Calculated properties

r2SCAN+rVV10 run on SnTeO₄ (Pnma) finished: average volume per atom = 17 Å3/atom